[r2SCAN on r2SCAN+rVV10 geometries] bare RuAl(110), C atom (bonded to H, 2 C and Ni; one of 2 alike) of intact adsorbed NiCp2, coverage 1.00 per nm² (remark: partly dissociated, with a bond stretched by over 18%): initial-state Bader charge of C (no core hole) = -0.18 e, Bader charge on C in the core-hole state, including the charge of the hole = -1.23 e, ΔN_Bader of the adsorbate (core-hole state minus ground state, overestimates charge transfer) = 0.84, highest minus lowest initial-state C 1s core-level shift (CLS) among like atoms = 0.25 eV
[PBEsol ΔSCF on r2SCAN geometries] alpha-quartz SiO2, pair made of nitrogen at the oxygen position and phosphorus at the silicon position, charge 0, atom: O with 1 P at 1.58 Å and 1 Si at 1.65 Å, 1.6 Å from the defect (remark: such values missed their lab check): ΔBE(O 1s) vs. defect-free bulk = 0.62 eV
[rev-vdW-DF2] reaction MoH2Cp2* + O* → MoH2(cyclo[CCHCHCHCH])(Cp)* + OH* on Mo(110) precovered with 6.8 O per nm², slab cell with a surface area of 1.75 nm²: breaking C-H bond distance at the TS = 1.52 Å, forming H-O bond distance at the TS = 1.17 Å, ν_imag of the transition state (magnitude, slab frozen) = 1172 cm-1, net Bader charge of the adsorbate at the transition state = -1.86 e
[DD-PBE0 on HSE06 geometries] rutile SnO2, nitrogen at the oxygen position, charge +3, spin 1, about C1 symmetry, nucleus: Sn with 6 O at 1.96 to 2.30 Å, 3.15 Å from the atom with the most spin (remark: this charge is never the stable one; the isotropic part lacks core polarization): Fermi contact term of the ¹¹⁹Sn hyperfine interaction = -38.1 MHz, anisotropic part (A∥ − a)/2 of the ¹¹⁹Sn hyperfine interaction = -7.02 MHz
[r2SCAN+rVV10] H-covered 4H-SiC(0001) with bilayer steps, reaction SiH3(g) + H* → SiH4(g) (abstraction by a radical) at a surface C atom at a step's edge, 2.62 nm² cell (remark: not checked against measurements): adsorption energy prior to reaction, negative for binding = -0.21 eV, energy change on going from the separated reactants to the separated products = 0.42 eV, reaction energy to the adsorbed product state, referenced to the separated reactants, before desorption = 0.22 eV, E_des (product) = 0.20 eV
[r2SCAN+rVV10] one Sr atom on free-standing pristine monolayer 1T-SnS2 (remark: not checked against measurements): through-sheet diffusion barrier from the deepest site = 2.84 eV
[rev-vdW-DF2//r2SCAN+rVV10] GaF3(01-12) (5-fold-coordinated site), reaction Ga* + 3 F* → Ga vacancy + GaF3(g) at a top Ga atom (originally bonded to 5 F), 2.01 nm² slab cell (remark: not checked against measurements): energy cost of releasing the etch product from the surface into the gas phase = 3.73 eV
[harmonic transition-state theory on r2SCAN+rVV10//rev-vdW-DF2] the reaction Cu(CH3C(O)CHC(CH2)O)(P(CH3)3)* → Cu(P(CH3)3)* + CH3C(O)CHC(CH2)O* on Cu(111) (remark: the same calculation in rev-vdW-DF2 missed its lab check on barriers): log10 k_fwd (s⁻¹) at 200 °C = 8.4, log10 k_fwd (s⁻¹) at 300 °C = 9.1, log10 k_fwd (s⁻¹) at 400 °C = 9.5, log10 of the reverse rate coefficient in s⁻¹ per surface site at 300 °C, for unit coverages of the reacting species = 12.6
[PBE0-D3(BJ) on r2SCAN+rVV10 geometries] vitreous HfSiO4, one triplet O2 molecule, bottleneck site of one cell, centred 1.88 Å from the nearest atom of the original gas-free glass, encircled by 3 Hf, 4 Si and 7 O ring atoms, nearest contact oxygen to oxygen at 2.37 Å (remark: not checked against measurements; a learned potential made the glass; bonds of the glass change; the search can miss sites where the gas takes an electron or reacts; the energy may include a settling of the glass): permeation barrier (highest point on the lowest-barrier path through the glass, relative to the free gas) = 1.62 eV, diffusion energy barrier ΔE_diff (top of the easiest pathway through the glass, with the lowest-energy site as zero) = 1.63 eV
[RPBE//rev-vdW-DF2] decomposition step of surface-bound cyclic CCHCH(O)CHCH to cyclic CCCH(O)CHCH plus adsorbed H on Ir(211): activation barrier relative to the adsorbed reactant = 1.01 eV
[CCSD(T)//PBE0-D3(BJ)] gas-phase reaction MnBr2 → MnBr + Br: bond-breaking enthalpy at 298 K = 377.9 kJ mol⁻¹
[rev-vdW-DF2] WAl5 in P6322, #182: atomic volume = 15.4 Å³/atom